Computed values

formula & space group & theory & magnetization M [μB/atom] \\
\hline
Zr$_{4}$Al$_{2}$S & C2/m, no. 12 & DFT (r2SCAN) & 0.0 \\